compound  case  functional  remark  result
thermal ALD of CoSi2 on Si-terminated CoSi2(111) from Co(acac)2, then SiH2I2  doses: 10 Pa for 2 s then 100 Pa for 10 s, with 5 s purges, acac: acetylacetonate  a mean-field microkinetic model on r2SCAN+rVV10//rev-vdW-DF2 (worse than guessing on published processes)  this model missed its lab check; growth from the precursor alone may be false; the model has no sink for the precursor's carbon, so any that stays limits growth; the precursor may be bound too weakly, as this method favours another spin; saturation is unsure, as dense layers rebuild the surface; no growth of CoSi2, with solid C favoured; that may be false, as this functional puts deposition too far uphill; not yet steady  net GPC (Co, 300 °C) 0.010 atoms/nm²; net GPC (Si, 300 °C) 0.036 atoms/nm²
thermal CoSi ALD with the precursor [Co(acac)2] pulsed before the co-reactant Si3H8 on the mixed Co–Si termination of CoSi(100)  doses: 10 Pa for 2 s then 100 Pa for 10 s, with 5 s purges, acac: acetylacetonate  a mean-field microkinetic model on r2SCAN+rVV10//rev-vdW-DF2 (worse than guessing on published processes)  this model missed its lab check; growth from the precursor alone may be false; the model has no sink for the precursor's carbon, so any that stays limits growth; the precursor may be bound too weakly, as this method favours another spin; the slab's lower magnetic state isn't used; no growth of CoSi, with solid SiO2 favoured; that may be false, as this functional puts deposition too far uphill  net GPC (Co, 100 °C) 0.00 atoms/nm²; net GPC (Si, 100 °C) 0.00 atoms/nm²; net GPC (Co, 200 °C) 0.00 atoms/nm²; net GPC (Si, 200 °C) 0.00 atoms/nm²; net GPC (Co, 300 °C) 0.00 atoms/nm²; net GPC (Si, 300 °C) 0.00 atoms/nm²